{"compound": "K2NbSnO6", "space_group": "Fm-3m", "system": "Pb substituting for Sn, 1 in 4", "method": "HISS", "electronic DOS in a window of about ±0.4 eV centered on the Fermi energy [states/eV per atom]": 0.426}
{"compound": "HfFeGe", "space_group": "P4/nmm", "system": "neutral Fe-on-Ge antisite, 24-atom cell", "method": "HSE06", "electronic DOS in a window of about ±0.4 eV centered on the Fermi energy [states/eV per atom]": 0.418, "degree of spin polarisation around EF [%]": -29.24, "net spin magnetisation per cell [μ_B]": 21.81, "maximum atom-resolved spin moment [μ_B]": 2.914}